First-principles data

hybrid DFT (HSE06) gives Fe substituting for Ni (site 1 of 3) in CoNi7 (P-6m2) (1 in 21) an average DOS within approximately ±0.4 eV of the Fermi level of 0.356 states/eV per atom, a spin polarisation near the Fermi level of -47.71 %, a net spin magnetic moment per cell of 24.64 μ_B and a maximum local spin moment of 3.388 μ_B.
hybrid DFT (HSE06) gives carbon incorporated on the nitrogen sublattice (C_{N}) (next to 3 Ca, 2 Hf and 1 Ta) in TaHfCa₂N₄ (P2/m) (1 in 16) an average DOS within approximately ±0.4 eV of the Fermi level of 0.145 states/eV per atom.
mBEEF predicts that Sn₃TaS₄Se₄ (Pm) has an average DOS within approximately ±0.4 eV of the Fermi level of 0.237 states/eV per atom.
TM predicts that a neutral platinum vacancy defect (v_{Pt}) in Al₃Pt₂La (P6/mmm) (36-atom cell) has an average DOS within approximately ±0.4 eV of the Fermi level of 0.516 states/eV per atom.
hybrid DFT (HSE06) predicts that a neutral Ba interstitial in Ba2Mg4Sn3Sb (P-4m2) (30-atom cell) has an average DOS within approximately ±0.4 eV of the Fermi level of 0.155 states/eV per atom.
SCAN+rVV10 predicts that a neutral tin vacancy defect (v_{Sn}) in ordered In₄.₅Ga₀.₅Sn (P4/mmm) (24-atom cell) has an average DOS within approximately ±0.4 eV of the Fermi level of 0.460 states/eV per atom.
DFT (r2SCAN) predicts that zirconium incorporated on the tantalum sublattice (Zr_{Ta}) in TaTi₇C₄ (R3m) (1 in 4) has an average DOS within approximately ±0.4 eV of the Fermi level of 0.511 states/eV per atom.
DFT (LDA) predicts that calcium incorporated on the magnesium sublattice (Ca_{Mg}) (2-fold site) in Au₂Mg₅Ba (Immm) (1 in 20) has an average DOS within approximately ±0.4 eV of the Fermi level of 0.553 states/eV per atom.
r2SCAN+rVV10 gives cobalt incorporated on the iridium sublattice (Co_{Ir}) in A15 IrCr₃ (25% Co) an average DOS within approximately ±0.4 eV of the Fermi level of 1.236 states/eV per atom.
r2SCAN+SOC predicts that Pt₂RhSc (P4/mmm) has an average DOS within approximately ±0.4 eV of the Fermi level of 0.750 states/eV per atom.
DFT (r2SCAN) gives Al₁₆Co₇Ti₆ (Fm3̄m) an average DOS within approximately ±0.4 eV of the Fermi level of 0.717 states/eV per atom.
hybrid DFT (HSE06) predicts that Ge₃Si₄C₃ (Cm) has an average DOS within approximately ±0.4 eV of the Fermi level of 0.072 states/eV per atom.
DFT (PBEsol) gives a neutral calcium antisite on the zinc site (Ca_{Zn}) in AlZnCa₆ (C2/m) (32-atom cell) an average DOS within approximately ±0.4 eV of the Fermi level of 0.903 states/eV per atom.
HISS gives TiMoAl4 (I-4m2) an average DOS within approximately ±0.4 eV of the Fermi level of 0.282 states/eV per atom.
DFT (PBEsol) gives lead incorporated on the silver sublattice (Pb_{Ag}) (site 6 of 7) in Sn₃Ag₇Pd₅Sb (Pm) (1 in 14) an average DOS within approximately ±0.4 eV of the Fermi level of 0.369 states/eV per atom.
optB88-vdW predicts that Hf2NiAs (P21/m) has an average DOS within approximately ±0.4 eV of the Fermi level of 0.678 states/eV per atom.